With HSE06+TS (on r2SCAN+D4's structures), we obtain for B2S2O9 (space group C2) (scheme: MBD, parts: layers) an exfoliation energy from HSE06 with the Tkatchenko–Scheffler correction of 13.0 meV/Å².